Calculated properties

Q: What does PBEsol at r²SCAN's lattice give for a pair made of a P dopant on a Si site and a N dopant on an O site in zircon-type ZrSiO4 (charge state +1, Cs symmetry)?
A: The average P–O bond length over 3 bonds to the defect P is 1.551 Å and the bond length r(N–P) in the defect centre is 1.625 Å.

Task: estimate the r²SCAN on HSE06 geometries result for a pair made of a N vacancy defect and a Si dopant on a B site in h-boron nitride (at the measured lattice, charge -1, spin 1/2, about C2 symmetry, nucleus: B with 3 N at 1.43 to 1.47 Å, 3.02 Å from the atom with the most spin, mean of 2 alike).
Answer: C_Q(¹¹B) 3.61 MHz and ∫(ρ↑ − ρ↓) dV over the atom's Voronoi cell 0.006 electrons

Q: What does r2SCAN give for a pair made of a P vacancy defect and a Zn dopant on a Ga site in gallium phosphide (defect charge of 0) (remark: such values missed their lab check, which had only other elements; one k-point can split like atoms by about 0.3 eV)?
A: The initial-state chemical shift of the Ga 2p binding energy with respect to the defect-free host, averaged over 2 atoms located 2.8 Å from the center of the defect is 0.57 eV, the initial-state chemical shift of the P 2p binding energy with respect to the defect-free host, averaged over 3 atoms located 2.9 Å from the center of the defect is -0.26 eV, the initial-state Ga 2p core-level binding energy shift relative to the pristine crystal for an atom 3.3 Å from the defect center is 0.78 eV, the initial-state chemical shift of the P 2p binding energy with respect to the defect-free host, averaged over 2 atoms located 3.9 Å from the center of the defect is 0.08 eV, the initial-state chemical shift of the P 2p binding energy with respect to the defect-free host, averaged over 2 atoms located 4.0 Å from the center of the defect is -0.04 eV and the initial-state chemical shift of the P 2p binding energy with respect to the defect-free host, averaged over 2 atoms located 4.1 Å from the center of the defect is 0.22 eV.

Task: estimate the RPBE + harmonic transition-state theory on rescaled rev-vdW-DF2 geometries and vibrations result for P migration at Rh(111) (toward the bulk) (1.8 P atoms/nm², from the most stable surface site to the most stable site 2.15–4.3 Å below the surface) (remark: not checked against measurements; the saddle leads to a state with a displaced host atom).
Answer: base-10 logarithm of the rate constant in s⁻¹ at 200 °C -22.7, base-10 logarithm of the rate constant in s⁻¹ at 300 °C -16.5 and base-10 logarithm of the rate constant in s⁻¹ at 400 °C -12.2

Task: estimate the binary-encounter-Bethe (BEB) theory on G0W0 levels//ωB97X-D3(BJ) result for gaseous Al(CH2Ph)Cl2 (name: (benzyl)dichloroaluminium) (remark: not checked against measurements).
Answer: ⟨σ_ion v⟩ for Maxwellian electrons at kT_e = 2 eV 7.3e-16 m³/s, ⟨σ_ion v⟩ for Maxwellian electrons at kT_e = 3 eV 5.8e-15 m³/s, ⟨σ_ion v⟩ for Maxwellian electrons at kT_e = 5 eV 3.7e-14 m³/s and ⟨σ_ion v⟩ for Maxwellian electrons at kT_e = 10 eV 1.9e-13 m³/s

Q: What does rev-vdW-DF2//r²SCAN+rVV10 give for the reaction O-H* + CrCp2 → O-Cr(C5H5)* + CpH (first ligand exchange) on alpha-cristobalite SiO2 (101) surface, single silanol coverage 4.9 /nm² (1.63 nm² surface cell) (remark: r2SCAN+rVV10 missed its lab check on barriers; a spin crossing wasn't calculated; the path ends above the lowest product, and the step's own rise may be far lower)?
A: The energetic span of the reaction path, desorption included (largest rise from any state to a later one) is 1.62 eV.

Q: What does PBEsol on HSE06 geometries give for K on Ga's site in wurtzite GaN (P63mc) (charge -1, spin 1/2, about Cs symmetry, nucleus: N with 3 Ga at 1.94 to 1.96 Å and 1 K at 2.33 Å, with the most spin)?
A: The a_iso(¹⁴N) is 18.2 MHz, the ¹⁴N anisotropic hyperfine constant b (A∥ = a + 2b) is 27.5 MHz, the ¹⁴N quadrupole coupling constant e²qQ/h is 1.64 MHz and the ∫(ρ↑ − ρ↓) dV over the atom's Voronoi cell is 0.583 electrons.

Task: estimate the optB86b-vdW result for a parallel bilayer of GaSe-type AlSe on SnS2 sliding from AbC AbbA to AbC BccB stacking (stacking written from the bottom layer up, anion sites capitalized, lattice mismatch fully accommodated by strain) (remark: not checked against measurements).
Answer: lattice parameter a 3.710 Å, change in the electrostatic potential jump, upper minus lower vacuum -20.1 mV and magnitude of ΔP_2D/2 on switching (out-of-plane dipole per unit area) 0.089 pC/m